r2SCAN gives a neutral Co vacancy in CoCuAl6 (space group Pmmm) (32-atom cell) a mean outward shift of the defect site's first shell of neighbours of -0.004 Å and a largest shift of a host atom of 0.110 Å. r2SCAN predicts that a neutral Y-site vacancy in rhombohedral Y<sub>3</sub>In<sub>4</sub> (space group R-3, rhombohedral) (28 atoms/cell) has a mean outward shift of the defect site's first shell of neighbours of -0.252 Å and a largest shift of a host atom of 0.796 Å. r2SCAN gives a neutral La vacancy (next to 6 Ag and 1 Pd) in La4PdAg3 (space group Pmm2) (32-atom cell) a mean outward shift of the defect site's first shell of neighbours of 0.053 Å and a largest shift of a host atom of 0.302 Å. r2SCAN gives a neutral Ga-site vacancy in hexagonal CaAg<sub>3</sub>Ga<sub>2</sub> (space group P6/mmm, hexagonal) (36 atoms/cell) a mean outward shift of the defect site's first shell of neighbours of -0.071 Å and a largest shift of a host atom of 0.155 Å. r2SCAN gives a neutral Au-site vacancy (next to 4 In and 2 Sb) in tetragonal Au<sub>4</sub>In<sub>3</sub>Sb (space group I4/mmm, tetragonal) (32 atoms/cell) a mean outward shift of the defect site's first shell of neighbours of 0.042 Å and a largest shift of a host atom of 0.152 Å. r2SCAN gives a neutral Sc-on-Tl antisite (site 2 of 2) in rhombohedral ScTl<sub>2</sub>InBr<sub>6</sub> (space group R3, rhombohedral) (30 atoms/cell) a mean outward shift of the defect site's first shell of neighbours of -0.503 Å and a largest shift of a host atom of 0.937 Å. HSE06 gives a neutral Br-site vacancy (site 1 of 2) in orthorhombic Rb<sub>4</sub>AuBr<sub>3</sub> (space group Cmmm, orthorhombic) (32 atoms/cell) a mean outward shift of the defect site's first shell of neighbours of 0.032 Å and a largest shift of a host atom of 0.037 Å. r2SCAN predicts that a neutral Zr vacancy in Hf2Zr3Sb3 (space group P63/mcm) (32-atom cell) has a mean outward shift of the defect site's first shell of neighbours of -0.117 Å and a largest shift of a host atom of 0.245 Å. PBEsol predicts that a neutral Sb-site vacancy in tetragonal USbTe (space group P4/nmm, tetragonal) (24 atoms/cell) has a mean outward shift of the defect site's first shell of neighbours of -0.060 Å and a largest shift of a host atom of 0.158 Å. r2SCAN gives a neutral La-on-Ba antisite in Ba2LaRuO6 (space group R-3) (30-atom cell) (remark: not the ground state) a mean outward shift of the defect site's first shell of neighbours of -0.176 Å and a largest shift of a host atom of 0.361 Å. PBEsol predicts that a neutral O vacancy (site 1 of 5) in Ba4Hf3TiO12 (space group Amm2) (40-atom cell) has a mean outward shift of the defect site's first shell of neighbours of 0.055 Å and a largest shift of a host atom of 0.059 Å. r2SCAN gives a neutral Si-on-C antisite in cubic Sc<sub>3</sub>SiC (space group Pm-3m, cubic) (35 atoms/cell) a mean outward shift of the defect site's first shell of neighbours of 0.158 Å and a largest shift of a host atom of 0.158 Å.